Calculated properties

Calculations on chalcopyrite CuBSe2 (uniaxial [110] strain of +1.5%) with PBEsol yield a ΔE vs. the undeformed cell of 1.645 meV per atom and an axial stress under uniaxial loading (tensile positive) of 2.100 GPa.

With DD-RSH-CAM, we obtain for NaSbO2 [C2/c] a calculated smallest direct gap of 3.327 eV.

Calculations on Ti3S4Se2 [P3m1] with r2SCAN+rVV10 yield a lowest optical phonon frequency at Γ (imaginary shown as negative) of 27.06 cm-1.

Calculations on rhombohedral AgMgF3 [R-3] with r2SCAN yield a calculated energy gap of 2.47 eV.

With HSE06+D3(BJ), we obtain for Ti4SnGeAs2Te4 [I-42m] (at 3 GPa) an average volume per atom of 18.4 Å3/atom.

Calculations on monoclinic BiZnMgK3O6 [C2] with r2SCAN yield a CBM effective mass of 0.48 m₀.

With HSE06, we obtain for trigonal RuInNaH6 [P312] a compression modulus of 44 GPa.

With r2SCAN, we obtain for rhombohedral BiGaZn2O6 [R3] a lowest optical phonon frequency at Γ (imaginary shown as negative) of 108.7 cm-1.

With PBEsol, we obtain for tetragonal HgCd2S2Te [I-4m2] a Voigt–Reuss–Hill shear modulus of 15.18 GPa, a Hill Young's modulus EH of 41.58 GPa, an elastic constant C11 of 80.84 GPa, an elastic constant C12 of 33.54 GPa, an elastic constant C13 of 46.67 GPa and an elastic constant C33 of 61.67 GPa.

Calculations on Y2AlSi2 [C2/m] with HSE06 yield a near-Fermi-level density of states (DOS, window half-width ≈ 0.4 eV) of 0.355 states/eV per atom.

Calculations on tetragonal CdCaF4 [I41/amd] with PBEsol (remark: without LO-TO splitting) yield a highest-frequency Γ mode without LO–TO splitting of 390 cm-1.

With MACE-MPA-0 (machine-learned potential), we obtain for cubic NiTaSi [F-43m] ((001) plane strained biaxially by -2%) (remark: without LO-TO splitting) a highest-frequency Γ mode without LO–TO splitting of 328 cm-1.

Calculations on orthorhombic AlWTaTi [Pmmm] with LDA yield a ΔEf of -0.14 eV atom⁻¹.

With SevenNet-l3i5 (machine-learned potential), we obtain for monoclinic In2Ag2SeS3 [C2] (biaxially strained by +1.5% in the (001) plane, cell otherwise fixed) (remark: without LO-TO splitting) a highest-frequency Γ mode without LO–TO splitting of 277 cm-1.

Calculations on InAlS3 [R3c] (-3% uniaxial strain along [0001]) with PBEsol yield a ΔE vs. the undeformed cell of 6.185 meV per atom and an axial stress under uniaxial loading (tensile positive) of -3.398 GPa.

Calculations on orthorhombic Ca3GeO [Imma] ((001) plane strained biaxially by +1.5%) with HSE06 yield a maximum distance from O to its first-shell neighbors of 2.403 angstrom and a (001) out-of-plane strain of -0.624 %.

With M06-SX, we obtain for monoclinic BiBa2SbO6 a calculated smallest direct gap of 4.424 eV.

With r2SCAN, we obtain for tetragonal AgPd3Zr2 [P4mm] a phonon contribution to the basal-plane electrical resistivity at 300 K of 8.382 μΩ·cm, a phonon contribution to the c-axis resistivity at 300 K of 12.51 μΩ·cm, a λep of 0.139 and an electron MFP at 300 K of 20.96 nm.

With r2SCAN, we obtain for La2Ni2ON3 [Fmmm] an average volume per atom of 13.1 Å3/atom.

Calculations on Nb2V2Au3 [P3m1] with PET-OMat-S (machine-learned potential) (remark: not the ground state) yield an average volume per atom of 17.3 Å3/atom.

Calculations on Mg2CdO3 [P-3m1] (at 4 GPa) with PBEsol (remark: without LO-TO splitting) yield a highest-frequency Γ mode without LO–TO splitting of 592 cm-1.

With HISS, we obtain for Ag2CdGeSe2Te2 [Fmm2] a calculated energy gap of 0.73 eV.

Calculations on tetragonal Na2Rb2SeTe [P4mm] with PBEsol yield a calculated smallest direct gap of 1.872 eV.

Calculations on tetragonal Al2B3N5 [I-4m2] (at 8 GPa) with r2SCAN+D4 yield a lowest optical phonon frequency at Γ (imaginary shown as negative) of 219.8 cm-1, an average ε∞ of 4.489, a zero-frequency electronic refractive index (directional average) of 2.119 and a linear birefringence (e-ray index minus o-ray index) of -0.015.

With PBEsol, we obtain for MgPb3S3Se [R3m] (remark: without LO-TO splitting) a highest-frequency Γ mode without LO–TO splitting of 266 cm-1.

Calculations on rhombohedral HgCdO2 [R-3m] with PBEsol yield a ρ_calc of 8.818 g cm⁻³, a unit-cell parameter a of 3.481 angstrom, a c lattice constant of 18.57 angstrom and an average distance from the Cd site to its 6 nearest neighbors of 2.304 angstrom.

With r2SCAN, we obtain for tetragonal WK2RbS4 [I-42m] a near-Fermi-level density of states (DOS, window half-width ≈ 0.4 eV) of 0.553 states/eV per atom and a frequency of the highest optical mode at Γ in the computed cell of 430.6 cm-1.

With PBEsol, we obtain for rhombohedral MoNbCN [R3m] (at 10 GPa) a near-Fermi-level density of states (DOS, window half-width ≈ 0.2 eV) of 0.406 states/eV per atom and a mean magnitude of the group velocity on the Fermi surface of 5.238 10⁵ m/s.

Calculations on cubic SnCuRhZr [F-43m] with rev-vdW-DF2 yield a near-Fermi-level density of states (DOS, window half-width ≈ 0.2 eV) of 0.325 states/eV per atom and a mean magnitude of the group velocity on the Fermi surface of 2.603 10⁵ m/s.

Calculations on trigonal ScSiTe3 [P-31m] with LDA yield a calculated smallest direct gap of 0.738 eV.

When unstrained SiC (27R, R3m) is measured, a = 3.08, c = 68 Å and the density is 3.21 g/cm³. With r2SCAN, we obtain for 27R-SiC ((0001) plane strained biaxially by +0.8%) a unit-cell parameter a of 3.103 angstrom, a c lattice constant of 67.91 angstrom, a ρ_calc of 3.176 g cm⁻³, a ⟨dNN⟩ of 1.892 angstrom, a d_min(Si–first shell) of 1.890 angstrom and a maximum distance from Si to its first-shell neighbors of 1.898 angstrom.

With PET-MAD-S 1.6 (machine-learned potential), we obtain for cubic Mo4HfSc [F-43m] an isotropic aggregate VP of 4.996 km/s, a vt (polycrystal) of 2.620 km/s and a Debye temperature (elastic) of 332.4 K.